DFT results

When a Bi_Te center (site 1 of 3) in HgZn3Te4 in Pmn2_1 (1 in 16) is calculated with MACE-MPA-0 (machine-learned potential), the ΔE_sub is 1.42 eV. When Mo substituting for Mg in MgC2 in P42/mnm (1 in 16) is calculated with r2SCAN, the ΔE_sub is 2.17 eV. When Bi substituting for Te (4-fold site) in Nb3Sb2Te5 in I-43m (1 in 20) is calculated with r²SCAN+D3(BJ)-ATM, the ΔE_sub is 1.47 eV. We ran HSE06 on an Au_Zn center in ScZr2Rh4Zn in R-3m (1 in 4) (remark: doubtful: it includes the strain energy of another functional's geometry) and found that its ΔE_sub is 0.26 eV. When Re substituting for Si in CsCl-type RuSi in Pm-3m (1 in 16) is calculated with r2SCAN, the ΔE_sub is 3.46 eV. When a Mn_In center (3-fold site) in In3Se4 in R-3m (1 in 12) is calculated with rVV10, the ΔE_sub is 0.58 eV. We ran LDA on a Pd_Li center in ilmenite-type LiNbO3 (1 in 8) (remark: doubtful: it includes the strain energy of another functional's geometry) and found that its ΔE_sub is 5.27 eV. We ran r²SCAN+D4 on Li substituting for Na in Fr2NaTlCl6 in Fm-3m (1 in 4) and found that its ΔE_sub is 0.22 eV. We ran HSE06 on an Ir_Zr center in cubic BaZrO3 in Pm-3m (1 in 8) (remark: doubtful: it includes the strain energy of another functional's geometry) and found that its ΔE_sub is 8.97 eV. When a Ti_Mn center in BaSrMn2O5 in P4/mmm (1 in 8) is calculated with r²SCAN+rVV10 (remark: not the ground state), the ΔE_sub is -3.95 eV. When an As_S center (site 5 of 6) in Zn4S3Te in Cm (1 in 12) is calculated with MACE-MPA-0+D3(BJ) (machine-learned potential), the ΔE_sub is 1.85 eV. We ran HSE06 on a Sn_Ga center in a sheet of In3GaSe3S (1 in 4) (remark: doubtful: it includes the strain energy of another functional's geometry) and found that its ΔE_sub is 1.64 eV. When a Pb_Ag center in CsAgTeS3 in P2_1/c (1 in 4) is calculated with HSE06 (remark: doubtful: it includes the strain energy of another functional's geometry), the ΔE_sub is 1.12 eV. When a Mn_Fe center (site 2 of 5) in Fe7CoB4 in Amm2 (1 in 21) is calculated with r2SCAN, the ΔE_sub is 0.03 eV. When an Au_Ni center in Mg2NiO4 in Imma (1 in 8) is calculated with WC (remark: doubtful: it includes the strain energy of another functional's geometry), the ΔE_sub is 2.71 eV. When a substitutional vanadium impurity at the titanium site (site 3 of 3) in Ti3CrAl2C2 in P3m1 (1 in 12) is calculated with r2SCAN, the ΔE_sub is 0.41 eV. When a Ta_Zr center in ZrTiVN3 in P3m1 (1 in 4) is calculated with MACE-MPA-0 (machine-learned potential) (remark: doubtful: the cells may differ in a second way, such as a distortion that only some of them made, so their differences needn't come from the stated change), the ΔE_sub is 1.07 eV. We ran LDA on a Bi_Zn center (site 1 of 2) in Cd2Hg3Zn3S8 in P-4 (1 in 6) (remark: doubtful: it includes the strain energy of another functional's geometry) and found that its ΔE_sub is 2.61 eV. We ran PBEsol on a Nb_V center in TaVPt6 in P4/mmm (1 in 4) and found that its ΔE_sub is -0.35 eV. We ran HSE06 on a Mg_Al center in In2AlSb3 in Cmc2_1 (1 in 4) (remark: doubtful: it includes the strain energy of another functional's geometry) and found that its ΔE_sub is -0.79 eV. When Cu substituting for Mg in BaMgF4 in Cmcm (1 in 4) is calculated with r2SCAN, the ΔE_sub is 5.90 eV. We ran HSE06 on a Sr_Ba center in BaPtCu in P-6m2 (1 in 8) and found that its ΔE_sub is 0.00 eV. We ran MACE-MPA-0 (machine-learned potential) on a Re_Mn center in Mn4Ir7Ge6 in Im-3m (1 in 8) (remark: not the ground state) and found that its ΔE_sub is 1.26 eV. We ran MS0 on an Ir_Mg center in LiNbO3-type MgTiO3 (1 in 8) (remark: doubtful: it includes the strain energy of another functional's geometry) and found that its ΔE_sub is 7.56 eV.